Computed values

At the DFT-r2SCAN level, one additional F atom incorporated in an amorphous Cu50Ta50 matrix (in one cell, at the highest saddle of the easiest endless path, with nearby atoms Ta 2.12, Ta 2.17, Cu 2.27, Cu 2.32, Ta 2.34, Ta 2.66, Ta 2.72 Å away) (remark: a learned potential made the glass) shows a q_Bader(F) of -0.85 e, a rough estimate of the partial volume of fluorine of 9.0 Å³ and a displacement of the most displaced host atom (Cu) of 0.61 angstrom.

According to DFT-r2SCAN, a complex of zirconium replacing hafnium and fluorine replacing oxygen in monoclinic hafnium oxide [#14] (charge +1, on the O site with 3 Hf at 2.04 to 2.14 Å, atom: F with 2 Hf at 2.15 to 2.18 Å, 1 Zr at 2.30 Å and 6 O at 2.50 to 2.78 Å, part of the defect) has a ground-state q_Bader(F) of -0.79 e.

At the r²SCAN on r²SCAN+rVV10 geometries level, a surface F atom (bonded to Al; level with the adsorbate-free surface's top heavy atom; one of 2 alike) beside reacted SiH2Cl2 (split into ClH2Si (on Al and F) and Cl (on Al)) on partially F-terminated AlN(0001) (three F to every four top Al atoms) (coverage 1.00 per nm²) (remark: the slab has an unscreened polarization field; other products may be lower) shows a ground-state partial charge on F from Bader analysis of -0.85 e, a Bader charge of F with the core hole (hole charge included) of -0.01 e and an initial-state ΔBE(F 1s) range across like atoms (max − min) of 0.13 eV.

At the r²SCAN on r²SCAN+rVV10 geometries level, an F atom (bonded to 3 Mg of the surface) of reacted XeF2 (split into Xe (with no bond to the surface) and 2 × F (on Mg)) on clean MgO(100) (coverage 0.71 per nm²) (remark: other products may be lower) shows a ground-state partial charge on F from Bader analysis of -0.91 e, a Bader charge of F with the core hole (hole charge included) of -0.07 e and a Bader electron gain ΔN of the adsorbate in response to core ionization (overestimates the transferred charge) of 0.14.

According to DFT-r2SCAN, F on O's site next to Y on Ge's site in α-quartz GeO2 [P3121] (charge 0, atom: F with 1 Ge at 1.82 Å and 1 Y at 2.21 Å, part of the defect) has a ground-state q_Bader(F) of -0.77 e.

At the r²SCAN on r²SCAN+rVV10 geometries level, an F atom (bonded to Ga of the surface) of reacted WF6 (split into F5W (on Ga and O) and F (on Ga)) on bare (010) face of beta-Ga2O3 (coverage 0.73 per nm²) (remark: the surface is metastable, as it has a lower form; other products may be lower) shows a ground-state partial charge on F from Bader analysis of -0.73 e, a Bader charge of F with the core hole (hole charge included) of 0.03 e and a Bader electron gain ΔN of the adsorbate in response to core ionization (overestimates the transferred charge) of 0.22.

According to DFT-r2SCAN, a complex of a fluorine interstitial and a native carbon interstitial in 4H-silicon carbide (4H polytype, charge -3, atom: F with 4 Si at 1.89 to 1.98 Å and 7 C at 2.30 to 2.43 Å, part of the defect) has a ground-state q_Bader(F) of -0.97 e.

At the r²SCAN on r²SCAN+rVV10 geometries level, an F atom (in C2F3O2; bonded to C; one of 3 alike) of reacted CF3COOH (split into C2F3O2 (on Zr) and H (on O)) on clean m-ZrO2(-111) (coverage 0.75 per nm²) (remark: other products may be lower) shows a ground-state partial charge on F from Bader analysis of -0.66 e, a Bader charge of F with the core hole (hole charge included) of 0.08 e and a Bader electron gain ΔN of the adsorbate in response to core ionization (overestimates the transferred charge) of 0.12.